Calculated properties

[DFT-r2SCAN] rhombohedral Br1 Mg2 N1 (R3̄m, No. 166): energy of the chalcopyrite polymorph relative to this structure = 36 meV/atom
[DFT-r2SCAN] rhombohedral Ca1 N2 Sn1 (R3̄m, No. 166): energy of the chalcopyrite polymorph relative to this structure = 48 meV/atom